HSE06 gives Hf4InC2As (P-6m2) a density of states within about 0.2 eV of the Fermi energy of 0.326 states/eV per atom. HSE06 gives the (100) surface of TiVW (#129) (t_film = 7.7 Å) a density of states within about 0.2 eV of the Fermi energy of 0.627 states/eV per atom. HISS predicts that the (101) surface of Ca5Pd4Ag (P4/mmm) (10.3 Å film) has a density of states within about 0.2 eV of the Fermi energy of 0.409 states/eV per atom. HSE06 gives the (11-20) surface of Hf₂GeN (#194) (t_film = 4.8 Å) a density of states within about 0.2 eV of the Fermi energy of 0.324 states/eV per atom. r2SCAN gives the (10-10) surface of BaRhPt₂Ga₄ (#166) (t_film = 3.7 Å) (remark: doubtful) a density of states within about 0.2 eV of the Fermi energy of 0.576 states/eV per atom. r²SCAN+rVV10 gives the (101) surface of SrNi₂Ge₂ (#139) (t_film = 15.3 Å) a density of states within about 0.2 eV of the Fermi energy of 0.510 states/eV per atom. HSE06 predicts that Nb₈Sn (#139) has a density of states within about 0.2 eV of the Fermi energy of 0.874 states/eV per atom. r²SCAN+SOC predicts that Ru2ZnAl3 (P4/mmm) has a density of states within about 0.2 eV of the Fermi energy of 0.258 states/eV per atom. rev-vdW-DF2 gives the (11-20) surface of Sc2TeSe (P-6m2) (9.7 Å film) a density of states within about 0.2 eV of the Fermi energy of 0.849 states/eV per atom. PBEsol predicts that the (10-10) surface of Pd₂NiTe₆ (#162) (t_film = 11.9 Å) (remark: doubtful) has a density of states within about 0.2 eV of the Fermi energy of 0.508 states/eV per atom. HSE06 predicts that the (010) surface of NbCoP (#62) (t_film = 5.4 Å) has a density of states within about 0.2 eV of the Fermi energy of 0.448 states/eV per atom. PBEsol gives Pt₄Si (#129) (remark: doubtful) a density of states within about 0.2 eV of the Fermi energy of 0.597 states/eV per atom. HISS+SOC predicts that ScHfRuCo (#216) has a density of states within about 0.2 eV of the Fermi energy of 0.132 states/eV per atom. HSE06 gives the (010) surface of HfTaNiSi₂ (#12) (t_film = 7.6 Å) a density of states within about 0.2 eV of the Fermi energy of 0.460 states/eV per atom. PBEsol predicts that the (100) surface of Ni₂AuCu (#119) (t_film = 7.3 Å) has a density of states within about 0.2 eV of the Fermi energy of 1.302 states/eV per atom, a spin polarization near EF of -67.97 % and a largest local spin magnetic moment μ_spin of 0.588 Bohr magnetons. r2SCAN gives CdSnAsSb (#160) a density of states within about 0.2 eV of the Fermi energy of 0.038 states/eV per atom. PBEsol predicts that the (100) surface of YGe₃ (#63) (t_film = 4.0 Å) (remark: doubtful) has a density of states within about 0.2 eV of the Fermi energy of 0.579 states/eV per atom. r2SCAN gives the (110) surface of CrMnRuAs (#216) (t_film = 8.3 Å) a density of states within about 0.2 eV of the Fermi energy of 0.469 states/eV per atom, a spin polarization near EF of 84.25 % and a largest local spin magnetic moment μ_spin of 4.230 Bohr magnetons. WC gives the (110) surface of Mo8Ru (I4/mmm) (19.8 Å film) a density of states within about 0.2 eV of the Fermi energy of 1.040 states/eV per atom. N12-SX gives the (110) surface of SrCaAg (I4mm) (10.7 Å film) a density of states within about 0.2 eV of the Fermi energy of 0.699 states/eV per atom. HISS predicts that the (110) surface of CaLa₄Ag₅ (#123) (t_film = 5.2 Å) (remark: doubtful) has a density of states within about 0.2 eV of the Fermi energy of 0.954 states/eV per atom. r²SCAN+SOC gives the (11-20) surface of Nb4InC2P (P-6m2) (6.4 Å film) a density of states within about 0.2 eV of the Fermi energy of 0.588 states/eV per atom. PBEsol predicts that the (010) surface of V₂Ti₂O₇ (#12) (t_film = 12.8 Å) has a density of states within about 0.2 eV of the Fermi energy of 0.553 states/eV per atom, a spin polarization near EF of 95.68 % and a largest local spin magnetic moment μ_spin of 1.598 Bohr magnetons. MS0 gives the (11-20) surface of Be2Hf (P6/mmm) (3.8 Å film) a density of states within about 0.2 eV of the Fermi energy of 0.997 states/eV per atom. r²SCAN+D3(BJ) predicts that the (100) surface of Sc₅SiS₅ (#12) (t_film = 11.0 Å) has a density of states within about 0.2 eV of the Fermi energy of 0.319 states/eV per atom. r2SCAN predicts that the (111) surface of Y₆Al₂O (#225) (t_film = 21.8 Å) has a density of states within about 0.2 eV of the Fermi energy of 0.995 states/eV per atom. LDA predicts that the (110) surface of VMo (#221) (t_film = 10.7 Å) has a density of states within about 0.2 eV of the Fermi energy of 0.912 states/eV per atom. HSE06 gives the (110) surface of Ba4Mg3Ag (P4/mmm) (11.9 Å film) a density of states within about 0.2 eV of the Fermi energy of 0.814 states/eV per atom. HISS predicts that ZrPdIn₂ (#63) has a density of states within about 0.2 eV of the Fermi energy of 0.444 states/eV per atom. PBEsol predicts that the (110) surface of Hf2Nb2CN3 (P2/m) (5.3 Å film) has a density of states within about 0.2 eV of the Fermi energy of 0.325 states/eV per atom. LDA predicts that the (101) surface of TaAl₆ (#139) (t_film = 8.4 Å) has a density of states within about 0.2 eV of the Fermi energy of 0.598 states/eV per atom. PBEsol gives the (10-11) surface of FeCo₂Ni₂ (#166) (t_film = 6.4 Å) a density of states within about 0.2 eV of the Fermi energy of 1.184 states/eV per atom, a spin polarization near EF of -73.50 % and a largest local spin magnetic moment μ_spin of 2.769 Bohr magnetons.